DFT results

tetragonal PbTiO3 in P4mm, Pt on Ti's site by HSE06 hybrid DFT -> d_min(Pt–O), q = -4 1.98 Å, distance of the Pt atom from the lattice site, charge -4 1.15 Å